Computed values

r²SCAN+rVV10 predicts that the band of the Si-N stretch of NH2 bonded to Si (4 modes per cell) at the reacting site before the step N-H* + HfCl4 → N-HfCl3* + HCl on 2×1-reconstructed (100) face of silicon with each row consisting of identically oriented NH2–Si–Si–H dimers (A_cell = 1.2 nm²) has a mean bond length ⟨r⟩ of the stretching bonds of 1.743 Å and a Cartesian interatomic force constant along the bond of 19.9 eV/Å².

rev-vdW-DF2//r²SCAN+rVV10 predicts that the reaction F* + SiMe3* → SiMe3F (ligand's removal by a reducing agent's fragment; following SiMe3F → SiMe3* + F*; the grafted Si is bonded to one Ir of the surface) on adsorbate-free Ir(111) (lateral cell area of 1.02 nm²) (remark: not checked against measurements; other bonds change too) has an energy change of reaction, final state = separated products of -0.31 eV, an E_rxn, adsorbed final state, no desorption of -0.55 eV and a product desorption energy of 0.24 eV.

r²SCAN-D4//ωB97X-D3(BJ) gives the product complex (PC) for Rh(CH2CHCH2)3 + HBr → Rh(CH2CHCH2)2Br + CH3CHCH2 (protolysis, gas phase) (total electron spin 0) (remark: not checked against measurements) an enthalpy relative to the separated reactants at 298 K of -120.1 kJ/mol.

PBEsol on HSE06 geometries gives lithium in an interstitial position neighboring strontium replacing hafnium in monoclinic HfO2 (charge 0, spin 1/2, about C1 symmetry, nucleus: Li with 4 O at 1.83 to 2.01 Å and 3 Hf at 2.57 to 2.76 Å, part of the defect, 2.79 Å from the atom with the most spin) (remark: this charge is never the stable one) a contact hyperfine coupling to the lithium-7 nucleus of -1.52 MHz, an anisotropic ⁷Li hyperfine constant b (A∥ = a + 2b) of 1.49 MHz, a CQ(⁷Li) of -0.25 MHz and an atomic spin population (Voronoi partitioning) of -0.003 electrons.

r2SCAN meta-GGA predicts that SiC (F-43m, cubic) (under negative hydrostatic pressure) has a relative volume change at 12% mean linear strain of 40.5 %, a relative volume change at 14% mean linear strain of 48.2 %, a relative volume change at 16% mean linear strain of 56.1 %, a relative volume change at 18% mean linear strain of 64.3 % and a relative volume change at 20% mean linear strain of 72.8 %.

r²SCAN+rVV10//rev-vdW-DF2 predicts that the reaction Hf(CH3O)(MeCp)2(NH3)* → Hf(CH3O)(MeCp)2* + NH3* on Hf/N-terminated HfN(100) (remark: the same calculation in rev-vdW-DF2 missed its lab check) has an activation energy from the adsorbed reactant of 1.11 eV.

HSE06 hybrid DFT predicts that lanthanum replacing aluminum neighboring hafnium replacing aluminum in α-Al2O3 (charge +2, spin 1/2, about C1 symmetry, nucleus: O with 4 Al at 1.85 to 1.97 Å, 2.58 Å from the atom with the most spin) has a ¹⁷O isotropic hyperfine coupling constant of -3.46 MHz, an electron–nuclear dipolar coupling constant T for ¹⁷O (A∥ = A_iso + 2T) of -4.78 MHz, an oxygen-17 quadrupole coupling constant (QCC) of 2.14 MHz, an asymmetry parameter of the electric-field-gradient (EFG) tensor of 0.54, an atomic spin population (Voronoi partitioning) of 0.025 electrons and a site-projected net spin of s character (PAW sphere) of 0.001 electrons.

ωB97X-D3(BJ) gives the transition state of the gas-phase abstraction Ga(CH3)3 + F → Ga(CH2)(CH3)2 + HF (doublet path) a distance between the C and H atoms of the bond being broken of 1.45 Å, an order of the breaking carbon-hydrogen bond from Mayer analysis of 0.43, a F-H distance (forming bond) of 1.13 Å and a MBO of the forming F–H bond of 0.49.

harmonic transition-state theory on rev-vdW-DF2 gives CH3CH(CH3)C(CH3)CH3* dissociation to CH3C(CH3)C(CH3)CH3* + H* on the RuAl(110) surface exposing both Al and Ru (remark: this method missed its lab check on barriers) a log10 kb (s⁻¹ per site, unit coverages) at 300 °C of 6.8.

transition-state theory on RPBE-D3(0) on r²SCAN+rVV10 geometries gives B/1H-WS2 (one B atom, pristine free-standing monolayer) (remark: not checked against measurements; bonds of the sheet break open; only between two bound sites, not for getting free; rough, by a factor of ten or more; no tunnelling) a log10 of the rate constant in s⁻¹ for crossing the barrier through the sheet from the landing site at 25 °C of 3.7 and a log10 of the rate constant in s⁻¹ for crossing the barrier through the sheet from the landing site at 400 °C of 8.9.

B2GP-PLYP-D3(BJ)//ωB97X-D3(BJ) predicts that gaseous V(iPr)Cl3 (name: trichloro(isopropyl)vanadium) (remark: not checked against measurements; spin-contaminated; this method's vertical and adiabatic electronic energies are in an impossible order, so at least one is poor) has a vertical ionization energy of 7.83 eV and an adiabatic ionization energy (AIE) including structural rearrangement of the cation of 8.16 eV.

CCSD(T)//ωB97X-D3(BJ) gives the reaction Zn(SiCl3)Cl(g) + e⁻ → ZnCl(g) + SiCl3⁻(g) (remark: not checked against measurements) a thermochemical onset at 0 K of 0.25 eV.

transition-state theory on rev-vdW-DF2//r²SCAN+rVV10 gives the etch step (*N)2(*NH)SiH + HF(g) + H2O(g) → (*N)2(*NH)SiF + H2(g) + H2O(g) (HF replacing H, with H2O as the proton's relay) on β-Si3N4(0001) slab capped with 6.0 NH2/nm² and 6.0 NH/nm² (1.50 nm² slab model) (remark: r2SCAN+rVV10 missed its lab check on barriers; a higher saddle may lie on the way) a log10 k (k in s⁻¹, reaction from the adsorbed state, 25 °C) of -19.4, a log10 k (k in s⁻¹, reaction from the adsorbed state, 250 °C) of -5.6 and a log10 k (k in s⁻¹, reaction from the adsorbed state, 600 °C) of 1.8.

HSE06 ΔSCF on r²SCAN geometries predicts that an O atom (of a hydroxyl; neighbours Ga at 1.86 Å (which has 4 O), Zn at 2.05 Å (4 O); H at 0.983 Å; 0.98 Å from the defect) at interstitial H (charge -1; as a hydroxyl; nearest metals Ga at 2.4 Å, Zn at 2.4 Å, Zn at 2.8 Å, Zn at 3.0 Å and Zn at 3.1 Å) in a-GaZnO (Ga:Zn = 1:5) (remark: a learned potential made the glass; metals trap two of the electrons, and in HSE06 such forms are almost never as stable as charge +1; includes a lasting rearrangement of the glass; without the cell's charged background, about 0.2 eV higher per unit of positive charge) has an O 1s binding energy relative to the average for oxygen in the defect-free film of 1.50 eV.

HSE06 band edges on the r²SCAN+rVV10 line-up predicts that a shorted MIM structure with TiN(001) plates and a (001)-oriented P4mm KNbO3 insulator (16 cation planes thick, ending in NbO2 below and KO above, rock-salt TiN strained to fit the film, started as one domain, polarized away from the top interface) (remark: this method missed its lab check; the electrode is strained by up to 6.0%; sensitive to the k-mesh; carriers spilled into the film in r2SCAN+rVV10, so barriers and fields reflect a pinned band edge, not the interface) has an n-type Schottky barrier with polarisation pointing away from the interface of -0.18 eV, an n-type Schottky barrier with polarisation pointing towards the interface of -0.09 eV, a hole injection barrier at the electrode from which the polarization points away of 3.09 eV and a hole Schottky barrier height with polarization pointing toward the interface of 3.00 eV.

r²SCAN+rVV10 gives the clean Au(111) surface after uptake of 13.7 O atoms/nm² (A = 0.87 nm² per surface cell) (remark: a rebuilt layer, which a real surface needn't reach; this method missed its lab check on level shifts) a vacuum level relative to the Fermi level of 6.36 eV and a Δφ vs. the unmodified surface of 1.09 eV.

HSE06 ΔSCF on r²SCAN geometries predicts that a Zn atom (with a share of the trapped electrons; neighbours O at 1.98 and 2.07 Å; nearest metal Ga at 2.47 Å; 1.25 Å from the defect) at an O vacancy (charge 0; the missing O was bonded to 2 Ga and 1 Zn; nearest metals Zn at 1.3 Å, Ga at 1.5 Å, Ga at 2.9 Å, Ga at 3.2 Å and Ga at 3.3 Å) in amorphous indium gallium zinc oxide with an atomic ratio of In:Ga:Zn = 1:4:1 (remark: not checked against measurements; a learned potential made the glass) has a Zn 2p binding energy relative to the average for zinc in the defect-free film of 0.47 eV.

ωB97X-D3(BJ) predicts that the product complex of the gas-phase ligand exchange Ir(acac)(cod) + SiH3N(CH3)2 → Ir(N(CH3)2)(cod) + SiH3OC(CH3)(CHC(CH3)(O)) (singlet; acac: acetylacetonate, cod: 1,5-cyclooctadiene) has a distance between the Si and O atoms that become bonded in the reaction of 1.83 Å and a MBO of the Si–O bond that forms in the reaction of 1.46.

DFT (PBEsol) gives interstitial F at the (10-12) twin boundary in WC-type TaN (one solute atom per 0.69 nm²) (remark: not checked against measurements) a Rice-Wang ΔW_sep per solute, most favorable free-surface site on either side of the fracture (< 0 embrittling) of -3.41 eV.

HSE06 hybrid DFT predicts that hydrogen in an interstitial position neighboring hydrogen in an interstitial position in cubic Y2O3 (q = +1, S = 1/2, approximately C1 symmetry) (remark: this charge is never the stable one) has a sum of H atomic spin populations of 0.60 electrons, a sum of O atomic spin populations of 0.40 electrons and a sum of Y atomic spin populations of 0.00 electrons.

r²SCAN+rVV10 predicts that the etch step *RuO2 + *Cl → RuO2Cl(g) (the Ru is an adatom, and takes Cl from the terrace) on Ru(10-10) with 1.1 Cl per nm² on its terrace (0.92 nm² cell) (remark: its electronic state is in doubt; r2SCAN+rVV10's magnetism here may be an artefact) has a ΔZPE of the barrier of -0.01 eV.

LAK on r²SCAN geometries gives a Ga atom (neighbours O at 1.88, 1.91, 1.95, 1.98 and 2.03 Å; nearest metal In at 3.05 Å; 2.95 Å from the defect) at interstitial H (charge +1; as a hydroxyl; nearest metals Ga at 2.4 Å, Ga at 2.5 Å, Ga at 2.9 Å, In at 3.0 Å and Ga at 3.1 Å) in a-InGaO (In:Ga = 1:5) (remark: such values missed their lab check; a learned potential made the glass; includes a lasting rearrangement of the glass) a ⁷¹Ga QCC (C_Q) of -16.7 MHz and an EFG tensor asymmetry of 0.80.

HSE06-D3(BJ)//r²SCAN+rVV10 with a ωB97M-V cluster correction predicts that the reaction O-WCl4* + ZnEt2 → O-WEtCl3* + ZnEtCl (ligand swap with a co-reactant; following O-H* + WCl5 → O-WCl4* + HCl; the grafted W is bonded to one O and one OH of the surface) on OH-terminated α-cristobalite SiO2(101), 4.9 single SiOH/nm² (lateral cell area of 1.63 nm²) (remark: not checked against measurements) has an adsorption energy before reaction (negative if bound) of -0.81 eV, a ΔE_rxn from the separated reactants to the separated products of -0.81 eV, a pre-desorption reaction energy, from separated reactants to adsorbed products of -1.66 eV and a product desorption energy of 0.84 eV.

r²SCAN+rVV10 gives ferroelectric orthorhombic (Pca2_1) Hf0.5Zr0.5O2(001) sandwiched between RuAl(110) electrodes under short-circuit conditions (8 cation planes thick, ordered alloy, CsCl-type RuAl strained to fit the film, abrupt single-domain model, polarization counted from cubic fluorite, with 1/2 O removed and 1/2 F added for each outermost cation at its top interface, polarized away from the top interface, at the interface that the polarization points away from) (remark: not checked against measurements) a number of contacts from film Hf to electrode Al, normalized by interface area of 5.0 per nm², a minimum distance between Hf in the film and Al in the electrode of 3.04 Å, a mean separation of film Hf and electrode Al atoms in contact across the interface of 3.32 Å, a number of contacts from film Zr to electrode Al, normalized by interface area of 3.8 per nm², a minimum distance between Zr in the film and Al in the electrode of 3.11 Å and a mean separation of film Zr and electrode Al atoms in contact across the interface of 3.27 Å.

r²SCAN-D4//ωB97X-D3(BJ) predicts that the reactant complex of the gas-phase ligand exchange Ti(CH3)2CpCl + Al(CH3)3 → Ti(CH3)3Cp + Al(CH3)2Cl (singlet) (remark: not checked against measurements) has an enthalpy relative to the separated reactants at 298 K of -39.4 kJ/mol.

LAK ΔSCF on r²SCAN geometries predicts that a Zn atom (neighbours O at 1.96, 2.01 and 2.05 Å; H at 1.70 Å; nearest metal Zn at 2.90 Å; 1.7 Å from the defect) at an O vacancy holding two H (charge 0; as two H on metals; the missing O was bonded to 4 Zn; nearest metals Zn at 1.6 Å, Zn at 1.8 Å, Zn at 2.3 Å, Zn at 2.6 Å and Zn at 3.4 Å) in a-GaZnO (Ga:Zn = 1:2) (remark: not checked against measurements; a learned potential made the glass) has a Zn 2p binding energy relative to the average for zinc in the defect-free film of 0.37 eV.

r2SCAN meta-GGA predicts that CdSe:Br (wurtzite, P6₃mc) with Br replacing 1.39% of the Se atoms (2.4×10²⁰ cm⁻³) (periodically arranged neutral dopants, cell fixed to the undoped r2SCAN+rVV10 one) (remark: the same calculation in HSE06 missed its lab check) has a relative change in optical effective mass due to spin-orbit coupling for the undoped host with rigid bands at the same electron density of 0.0 %.

r2SCAN meta-GGA gives an O atom (bonded to 4 In; 3.25 Å from the defect) at an O vacancy with one H 2.2 Å away (charge -1; as H on metal; the missing O was bonded to 2 In and 1 Zn; the metals nearest to the vacant site are In at 1.6 Å, Zn at 1.7 Å, In at 2.4 Å, Ga at 3.3 Å and In at 3.5 Å) in amorphous indium gallium zinc oxide with an atomic ratio of In:Ga:Zn = 3:1:1 (remark: not checked against measurements; a learned potential made the glass; it may ionize in a larger cell; metals trap two of the electrons, and in HSE06 such forms are almost never as stable as charge +1; without the cell's charged background, about 0.2 eV higher per unit of positive charge; with the core hole its sign may differ) an initial-state contribution to the O 1s binding energy shift from the average over O atoms in the defect-free film of 0.06 eV and a change in the atom's initial-state O 1s binding energy on introducing the defect of -0.09 eV.

r2SCAN meta-GGA predicts that 4H-SiC (P63mc) with V on 2.78% of the Si sites (1.3×10²¹ cm⁻³) (periodic array of neutral dopants, site beside 4 C (quasi-cubic), at the undoped r2SCAN lattice, site symmetry m, no spin-orbit coupling) (remark: not checked against measurements; another form is close in energy, and other methods may prefer it) has a calculated average minority-spin in-gap impurity band energy relative to the VBM of 2.48 eV, a calculated bottom of the dopant-induced minority-spin band in the bandgap, referenced to the top of the valence band of 2.36 eV, a calculated top of the spin-down (minority) in-gap impurity band, referenced to the valence band top of 2.56 eV, an electron filling of the in-gap impurity band (minority spin) of 0.0 %, a proportion of the impurity-induced minority-spin gap states residing on vanadium of 83 % and a combined contribution of the sites adjacent to the V dopant to the spin-minority defect band in the gap of 2 %.

r²SCAN+rVV10 predicts that Al2SeTe2 monolayer, α-In2Se3 structure, selenium-aluminum-tellurium-aluminum-tellurium from the bottom (top-tetrahedral reversed form strained to the lattice of the bottom-tetrahedral polar form) (remark: not checked against measurements) has an Al–Se bond length at 6-coordinated Al of 2.56 Å, an Al–Te bond length at 6-coordinated Al of 2.87 Å, a minimum Al–Te distance for 4-fold coordinated Al of 2.53 Å and a maximum Al–Te bond length for Al with coordination number 4 of 2.63 Å.

RPBE predicts that C at the Σ3 (110) twist grain boundary in bcc W (one solute atom per 0.85 nm²) (remark: the same calculation in r2SCAN missed its lab check) has a solute trapping energy at the most stable trap site relative to an interstitial site in bulk W, negative if trapped of -1.47 eV.

ωB97M-V//r²SCAN+rVV10 gives the ligand transfer F* + SnCl4 → Cl* + SnFCl3, which hands Cl to a top Mg atom (originally bonded to 5 F) on MgF2(110) surface (A = 1.58 nm² per surface cell) (remark: r2SCAN+rVV10 missed its lab check on barriers; a higher saddle may lie on the way; a lower path may exist; the product has a lower form; the saddle may be that of another motion) an overall energy barrier, desorption included (largest energy rise from any state to any later state) of 2.77 eV.